First-principles data

Calculations on PbGd₁₅O₂₄ (R3̄, no. 148) with r²SCAN (remark: the magnetic order is undecided) yield a largest atom-resolved magnetic moment of 6.86 μB, a magnetization of 0.00 T and an energy gain of the FM state over the most stable alternative spin configuration of -5 meV per magnetic atom.